Calculated properties

Compound & Space group & Case & Theory & Remark & Result \\
\hline
TS of the silylation RuCl₄(g) + SiH₂Cl₂(g) → Ru(SiHCl₂)Cl₃(g) + HCl(g) & - & on the S = 0 spin surface & ωB97X-D3(BJ) & - & distance between the H and Cl atoms of the bond being made 1.84 angstrom; forming-bond H-Cl Mayer BO 0.18 \\
WC & P-6m2 & Bi migration by the vacancy mechanism, on W's site, paired with a vacancy of W & DFT (r2SCAN) & - & Bader charge of Bi in the lowest-energy configuration 1.01 e; m_Bi, lowest-energy state 0 μ_B; defect relaxation volume in the ground state 7.1 Å3; d$_{min}$(Bi-C) in the lowest-energy configuration 2.39 angstrom; d$_{min}$(Bi-W) in the lowest-energy configuration 2.96 angstrom \\
AlN with dual cation substitution by Be (8.33%) and Si (8.33%) in the layered-hexagonal (h-BN-type) phase, layers held planar & - & stress-free, one quasi-random Al40Be4Si4N48 cell & DFT-PBEsol & not checked against measurements & a lattice parameter 3.250 angstrom; unit-cell parameter c 4.166 angstrom \\
amorphous phase of Si$_4$O$_5$N$_2$ & - & reaction Si-O + HCl → Si-Cl + H-O of one molecule with one Si-O bond, at one 1.64 Å bond picked for a low transition state and for a low product, with the attacked Si bonded to 3 O and 1 N, and the leaving O to 2 Si at an angle of 94° to the bond & r2SCAN on r2SCAN+rVV10 geometries & barely checked against measurements; a learned potential made the glass; probably about 0.2 eV too low, to judge by coupled cluster on molecules & relative TS energy ΔE$_{TS}$ (w.r.t. the gas-phase reactant and guest-free glass) 0.34 eV; activation barrier ΔE‡ referenced to the molecule's most stable precursor state at the bond 0.53 eV \\
an extra Co atom in amorphous Zr2Al2O7 & - & charge +2, mean over cells & DFT (r2SCAN) & a learned potential made the glass & Bader charge of Co at the start of migration 1.32 e; net spin moment at the initial site of the migration path 3 μ_B; nearest-neighbor distance of Co in the initial state of migration 1.96 angstrom; strain energy of the glass in the initial state of migration 2.34 eV \\
TaAl3 & I4/mmm & D022 structure, under a constant hydrostatic pressure of 8 GPa & DFT (r2SCAN) & - & unit-cell parameter a 3.770 angstrom; c-axis length 8.349 angstrom \\
Zr at the (11$\bar{2}$4)[1$\bar{1}$00] symmetric tilt grain boundary of hcp Ru & - & substituting for Ru 1.2 Å from the boundary plane, one solute atom per 0.65 nm² & DFT (r2SCAN) & this method missed its lab check & segregation energy from substitutional solution in bulk ruthenium (negative when the solute is bound) -0.27 eV \\
C_O near the a-SiO$_2$/a-InGaZnO$_4$ interface & - & 1.7 Å into the amorphous InGaZnO4 from interface 1 & DFT (r2SCAN) & one site in one model; one charge is only metastable; the glass itself may hold the carrier; includes a wider rearrangement of the stack; the same calculation in HSE06 missed its lab check & +2/+1 CTL referenced to the VBM of amorphous InGaZnO$_4$ 2.09 eV; +2/-1 CTL referenced to the VBM of amorphous InGaZnO$_4$ 2.11 eV \\
Ti atom inserted into amorphous W$_{50}$Si$_{20}$N$_{30}$ & - & relaxed from the largest voids, mean over sites & PBEsol on r2SCAN geometries & not checked against measurements; a learned potential made the glass; the glass settled further at some sites & dissolution energy relative to bulk Ti -1.56 eV \\
a-InGaZnO (In:Ga:Zn = 1:3:2) & - & O atom (bonded to 1 In and 2 Ga; 3.61 Å from the defect) at interstitial H (charge +1; as a hydroxyl; nearest metals Ga at 2.3 Å, Zn at 2.4 Å, Zn at 2.5 Å, Zn at 2.7 Å and Ga at 2.9 Å) & LAK on r2SCAN geometries & such values missed their lab check; a learned potential made the glass; includes a lasting rearrangement of the glass & C_Q (e²qQ/h) of ¹⁷O 4.61 MHz \\
monoclinic ZrO$_2$($\bar{1}$11) hydroxylated to 4.5 bridging OH/nm² & - & reaction O-Ti(OiPr)3* + H2O → O-Ti(OH)(OiPr)2* + iPrOH (co-reactant's ligand exchange; following O-H* + Ti(OiPr)4 → O-Ti(OiPr)3* + iPrOH; the grafted Ti is bonded to two O of the surface), 1.33 nm² cell & RPBE//r2SCAN+rVV10 & r2SCAN+rVV10 missed its lab check on barriers & activation energy from the adsorbed state 1.14 eV; energy of the activated complex with the isolated reactants taken as zero 0.94 eV; E$_a$,rev (from adsorbed products) 0.08 eV; overall barrier for reaction and desorption, taken as the largest uphill energy difference from any earlier to any later state 1.14 eV \\
the gas-phase dissociative electron attachment e⁻ + CoCp(py) → CoCp⁻ + pyridine & - & py: pyridine & B2GP-PLYP-D3(BJ)//ωB97X-D3(BJ) & not checked against measurements; a structure keeps a stray imaginary mode & thermodynamic energy threshold E$_{thr}$ at 0 K 0.81 eV \\